We ran r²SCAN on r²SCAN+rVV10 geometries on one Kr atom in organosilicate glass (SiCOH) with two methyl groups to three Si (modelled as Si27C18O45H54) (at one cell's bottleneck, centred 1.93 Å from the nearest atom of the undisturbed glass, closest contact Kr to H 2.76 Å) (remark: not checked against measurements; the glass is a bond-switching model) and found that its barrier to permeation (highest point of the easiest path through the glass, relative to the free gas) is 0.27 eV and its barrier to diffusion (highest point of the easiest path through the glass, relative to the lowest site) is 0.35 eV.
When one Kr atom in a-Al2O3 (at one supercell's bottleneck, ringed by 5 Al and 5 O atoms and centred 1.22 Å from the nearest atom of the empty host, with a closest Kr–O contact of 2.44 Å) is calculated with r²SCAN+rVV10 (remark: not checked against measurements; a learned potential made the glass; bonds of the glass change), the barrier to permeation (highest point of the easiest path through the glass, relative to the free gas) is 5.60 eV, the barrier to diffusion (highest point of the easiest path through the glass, relative to the lowest site) is 3.40 eV and the zero-point correction to the barrier to permeation is 0.03 eV.
We ran r²SCAN on r²SCAN+rVV10 geometries on one H2O molecule in P-doped silica glass (PSG, atomic P/Si = 1/8, Si32P4O74 supercell) (at one supercell's bottleneck, ringed by 6 Si, 1 P and 7 O atoms and centred 2.32 Å from the nearest atom of the empty host, with a closest H–O contact of 2.05 Å) (remark: not checked against measurements; the glass is a bond-switching model; one of the path's saddles is unconfirmed, so the barrier may be too low) and found that its barrier to permeation (highest point of the easiest path through the glass, relative to the free gas) is 0.20 eV and its barrier to diffusion (highest point of the easiest path through the glass, relative to the lowest site) is 0.60 eV.
When one He atom in a-Al3O3N (at the bottleneck of one cell, ring of 4 Al, 1 N and 3 O atoms, centered 1.7 Å from the nearest atom of the unperturbed glass, shortest He–Al distance 1.87 Å) is calculated with r²SCAN+rVV10 (remark: not checked against measurements; a learned potential made the glass), the barrier to permeation (highest point of the easiest path through the glass, relative to the free gas) is 1.88 eV, the barrier to diffusion (highest point of the easiest path through the glass, relative to the lowest site) is 1.55 eV and the zero-point correction to the barrier to permeation is 0.10 eV.
When one CH4 molecule in non-crystalline SiO2 with 1 mol of OH per 6 mol of Si (simulation cell Si36O75H6) (at one supercell's bottleneck, ringed by 7 Si and 7 O atoms and centred 2.1 Å from the nearest atom of the empty host, with a closest H–O contact of 2.04 Å) is calculated with PBE0-D3(BJ) on r²SCAN+rVV10 geometries (remark: not checked against measurements; the glass is a bond-switching model; counted from a lower form of the glass; a lower path may be missing), the barrier to permeation (highest point of the easiest path through the glass, relative to the free gas) is 1.72 eV and the barrier to diffusion (highest point of the easiest path through the glass, relative to the lowest site) is 1.98 eV.
We ran PBE0-D3(BJ) on r²SCAN+rVV10 geometries on one H2O molecule in BPSG dielectric containing three boron and two phosphorus atoms per 14 silicon atoms (represented by Si28B6P4O75) (remark: not checked against measurements; the glass is a bond-switching model; in some cells a lower path may be missing) and found that its barrier to permeation (highest point of the easiest path through the glass, relative to the free gas, median over 5 cells) is 0.13 eV and its barrier to diffusion (highest point of the easiest path through the glass, relative to the lowest site, median over 5 cells) is 0.92 eV.
We ran r²SCAN on r²SCAN+rVV10 geometries on one Kr atom in a-SiO2 (at one supercell's bottleneck, ringed by 9 Si and 9 O atoms and centred 2.58 Å from the nearest atom of the empty host, with a closest Kr–O contact of 2.84 Å) (remark: not checked against measurements; a learned potential made the glass) and found that its barrier to permeation (highest point of the easiest path through the glass, relative to the free gas) is 0.58 eV and its barrier to diffusion (highest point of the easiest path through the glass, relative to the lowest site) is 0.68 eV.
We ran r²SCAN on r²SCAN+rVV10 geometries on one CO2 molecule in a-SiOCN (11 at.% H, Si40O40N18C10H14 supercell) (at one cell's bottleneck, in a ring of 8 Si, 2 C, 1 N and 5 O atoms, centred 1.86 Å from the nearest atom of the undisturbed glass, closest contact C to H 2.35 Å) (remark: not checked against measurements; the glass is a bond-switching model; for the intact gas, which may also react with the glass) and found that its barrier to permeation (highest point of the easiest path through the glass, relative to the free gas) is 1.41 eV and its barrier to diffusion (highest point of the easiest path through the glass, relative to the lowest site) is 1.71 eV.
We ran PBE0-D3(BJ) on r²SCAN+rVV10 geometries on one HF molecule in amorphous silicon oxycarbide with 9% C and no H (modelled as Si42C10O64) (at one cell's bottleneck, in a ring of 9 Si and 9 O atoms, centred 2.42 Å from the nearest atom of the undisturbed glass, closest contact H to O 1.57 Å) (remark: not checked against measurements; the glass is a bond-switching model; for the intact gas, which may also react with the glass) and found that its barrier to permeation (highest point of the easiest path through the glass, relative to the free gas) is -0.16 eV and its barrier to diffusion (highest point of the easiest path through the glass, relative to the lowest site) is 0.36 eV.
We ran r²SCAN+rVV10 on one He atom in a-Zr2Al2O7 (remark: not checked against measurements; a learned potential made the glass) and found that its barrier to permeation (highest point of the easiest path through the glass, relative to the free gas, median over 5 cells) is 1.95 eV, its barrier to permeation with zero-point energy (highest point of the easiest path through the glass, relative to the free gas, median over 5 cells) is 2.05 eV, its barrier to diffusion (highest point of the easiest path through the glass, relative to the lowest site, median over 5 cells) is 1.68 eV and its barrier to diffusion with zero-point energy (highest point of the easiest path through the glass, relative to the lowest site, median over 5 cells) is 1.72 eV.
We ran r²SCAN on r²SCAN+rVV10 geometries on one Xe atom in Si22C22O33H66 model of organosilicate glass (SiCOH) with a methyl-to-silicon ratio of 1 (at one supercell's bottleneck, with a closest Xe–H contact of 2.90 Å and its centre 0.87 Å from the nearest atom of the empty host) (remark: not checked against measurements; the glass is a bond-switching model; a lower path may be missing) and found that its barrier to permeation (highest point of the easiest path through the glass, relative to the free gas) is 0.81 eV and its barrier to diffusion (highest point of the easiest path through the glass, relative to the lowest site) is 0.80 eV.
When one CH4 molecule in hydrogenated amorphous carbon (a-C:H) with 36% H (modelled as C96H54) (at one cell's bottleneck, centred 1.8 Å from the nearest atom of the undisturbed glass, closest contact H to H 1.66 Å) is calculated with r²SCAN+rVV10 (remark: not checked against measurements; the glass is a bond-switching model; a lower path may be missing), the barrier to permeation (highest point of the easiest path through the glass, relative to the free gas) is 1.84 eV, the barrier to diffusion (highest point of the easiest path through the glass, relative to the lowest site) is 2.15 eV and the zero-point correction to the barrier to permeation is 0.17 eV.
When one NH3 molecule in Si46N32C26H28 model of a-SiCN:H at 21 at% H (bottleneck in one amorphous cell, ringed by 8 Si, 3 C and 5 N atoms, centred 1.33 Å from the closest atom of the unperturbed matrix, shortest contact d(H–H) = 1.70 Å) is calculated with PBE0-D3(BJ) on r²SCAN+rVV10 geometries (remark: not checked against measurements; the glass is a bond-switching model; bonds of the glass change; for the intact gas, which may also react with the glass; counted from a lower form of the glass; a lower path may be missing), the barrier to permeation (highest point of the easiest path through the glass, relative to the free gas) is 2.47 eV and the barrier to diffusion (highest point of the easiest path through the glass, relative to the lowest site) is 3.64 eV.
When one HCl molecule in hydrogenated amorphous silicon carbide (SiC:H) with 42% H (modelled as Si40C44H60) (at one cell's bottleneck, centred 1.55 Å from the nearest atom of the undisturbed glass, closest contact H to H 1.39 Å) is calculated with r²SCAN on r²SCAN+rVV10 geometries (remark: not checked against measurements; the glass is a bond-switching model; for the intact gas, which may also react with the glass), the barrier to permeation (highest point of the easiest path through the glass, relative to the free gas) is 1.66 eV and the barrier to diffusion (highest point of the easiest path through the glass, relative to the lowest site) is 1.50 eV.
When one Kr atom in amorphous Si44N62H26 (a model of SiN:H at 20 at.% H concentration) is calculated with PBE0-D3(BJ) on r²SCAN+rVV10 geometries (remark: not checked against measurements; the glass is a bond-switching model), the barrier to permeation (highest point of the easiest path through the glass, relative to the free gas, median over 5 cells) is 3.95 eV and the barrier to diffusion (highest point of the easiest path through the glass, relative to the lowest site, median over 5 cells) is 3.35 eV.
When one H2O molecule in a-Si4O5N2 is calculated with r²SCAN+rVV10 (remark: not checked against measurements; a learned potential made the glass; for the intact gas, which may also react with the glass; in some cells a lower path may be missing, or the top is approximate, as no saddle converged), the barrier to permeation (highest point of the easiest path through the glass, relative to the free gas, median over 5 cells) is 0.66 eV, the barrier to permeation with zero-point energy (highest point of the easiest path through the glass, relative to the free gas, median over 5 cells) is 0.79 eV, the barrier to diffusion (highest point of the easiest path through the glass, relative to the lowest site, median over 5 cells) is 1.30 eV and the barrier to diffusion with zero-point energy (highest point of the easiest path through the glass, relative to the lowest site, median over 5 cells) is 1.30 eV.
When one Ar atom in sp²-bonded amorphous phase of BN is calculated with rev-vdW-DF2 on r²SCAN+rVV10 geometries (remark: not checked against measurements; the glass is a bond-switching model; in some cells counted from a lower form of the glass, or one of the path's saddles is unconfirmed, so the barrier may be too low), the barrier to permeation (highest point of the easiest path through the glass, relative to the free gas, median over 5 cells) is 3.35 eV and the barrier to diffusion (highest point of the easiest path through the glass, relative to the lowest site, median over 5 cells) is 3.59 eV.
When one H2 molecule in a-Nb2O5 (at one supercell's bottleneck, ringed by 6 Nb and 6 O atoms and centred 1.95 Å from the nearest atom of the empty host, with a closest H–O contact of 1.93 Å) is calculated with r²SCAN+rVV10 (remark: not checked against measurements; a learned potential made the glass), the barrier to permeation (highest point of the easiest path through the glass, relative to the free gas) is 0.70 eV, the barrier to diffusion (highest point of the easiest path through the glass, relative to the lowest site) is 0.86 eV and the zero-point correction to the barrier to permeation is 0.15 eV.
We ran rev-vdW-DF2 on r²SCAN+rVV10 geometries on one Ar atom in amorphous SiBCN with 8% H (modelled as Si28B24N54C8H10) (at one cell's bottleneck, in a ring of 3 Si, 4 B, 1 C and 6 N atoms, centred 1.37 Å from the nearest atom of the undisturbed glass, closest contact Ar to H 2.17 Å) (remark: not checked against measurements; the glass is a bond-switching model) and found that its barrier to permeation (highest point of the easiest path through the glass, relative to the free gas) is 2.51 eV and its barrier to diffusion (highest point of the easiest path through the glass, relative to the lowest site) is 2.85 eV.
When one H2 molecule in amorphous MgSiO3 is calculated with r²SCAN on r²SCAN+rVV10 geometries (remark: not checked against measurements; a learned potential made the glass; in some cells counted from a lower form of the glass, or a lower path may be missing), the barrier to permeation (highest point of the easiest path through the glass, relative to the free gas, median over 5 cells) is 1.41 eV and the barrier to diffusion (highest point of the easiest path through the glass, relative to the lowest site, median over 5 cells) is 1.27 eV.
When one HCl molecule in Si36N22C28H54 model of a-SiCN:H at 39 at% H (bottleneck in one amorphous cell, ringed by 13 Si, 10 C and 3 N atoms, centred 1.73 Å from the closest atom of the unperturbed matrix, shortest contact d(H–H) = 1.98 Å) is calculated with rev-vdW-DF2 on r²SCAN+rVV10 geometries (remark: not checked against measurements; the glass is a bond-switching model; for the intact gas, which may also react with the glass), the barrier to permeation (highest point of the easiest path through the glass, relative to the free gas) is 0.76 eV and the barrier to diffusion (highest point of the easiest path through the glass, relative to the lowest site) is 1.36 eV.
We ran rev-vdW-DF2 on r²SCAN+rVV10 geometries on one Ar atom in a-Si2N2O (passing through a ring of 6 Si, 5 N and 1 O at one cell's bottleneck, centered 1.82 Å from the nearest atom of the glass before gas insertion, closest approach Ar to N 2.39 Å) (remark: not checked against measurements; a learned potential made the glass) and found that its barrier to permeation (highest point of the easiest path through the glass, relative to the free gas) is 4.47 eV and its barrier to diffusion (highest point of the easiest path through the glass, relative to the lowest site) is 3.47 eV.
We ran r²SCAN+rVV10 on one NO molecule in Si32C16O48H32 supercell representing OSG (SiCOH) with one CH2 bridge per three oxygen bridges (at one supercell's bottleneck, ringed by 7 Si and 7 O atoms and centred 2.4 Å from the nearest atom of the empty host, with a closest N–O contact of 2.57 Å) (remark: not checked against measurements; the glass is a bond-switching model; the search can miss sites where the gas takes an electron or reacts) and found that its barrier to permeation (highest point of the easiest path through the glass, relative to the free gas) is 0.21 eV, its barrier to diffusion (highest point of the easiest path through the glass, relative to the lowest site) is 0.53 eV and its zero-point correction to the barrier to permeation is 0.04 eV.
We ran rev-vdW-DF2 on r²SCAN+rVV10 geometries on one CO2 molecule in OSG network (SiCOH) of composition Si30C10O55H30 with a third as many CH3 groups as silicon atoms (bottleneck of the migration path in one cell (ring of 11 Si, 11 O), centred 1.64 Å from the nearest unperturbed host atom, with a shortest contact of 2.38 Å between O and H) (remark: not checked against measurements; the glass is a bond-switching model) and found that its barrier to permeation (highest point of the easiest path through the glass, relative to the free gas) is 0.38 eV and its barrier to diffusion (highest point of the easiest path through the glass, relative to the lowest site) is 0.73 eV.
We ran r²SCAN+rVV10 on one HF molecule in amorphous H12Si108 (a-Si:H, 10 at.% H) (at the bottleneck of one cell, ring of 7 Si atoms, centered 1.93 Å from the nearest atom of the unperturbed glass, shortest H–Si distance 1.87 Å) (remark: not checked against measurements; a learned potential made the glass; for the intact gas, which may also react with the glass) and found that its barrier to permeation (highest point of the easiest path through the glass, relative to the free gas) is 2.52 eV, its barrier to diffusion (highest point of the easiest path through the glass, relative to the lowest site) is 2.93 eV and its zero-point correction to the barrier to permeation is -0.03 eV.
We ran r²SCAN+rVV10 on one H2O molecule in a-InGaZnO4 (at one supercell's bottleneck, with a closest H–O contact of 1.35 Å and its centre 1.65 Å from the nearest atom of the empty host) (remark: not checked against measurements; a learned potential made the glass; bonds of the glass change; for the intact gas, which may also react with the glass; the gas reacts beyond the saddle) and found that its barrier to permeation (highest point of the easiest path through the glass, relative to the free gas) is 2.53 eV, its barrier to diffusion (highest point of the easiest path through the glass, relative to the lowest site) is 2.99 eV and its zero-point correction to the barrier to permeation is 0.09 eV.